hafnium molybdenum oxide HfMoO$_{5}$ [Pm, No. 6], -3% equibiaxial strain in (001) by PET-OMat-S+D3(BJ) (machine-learned potential) → atomic volume 13.0 Å^3/atom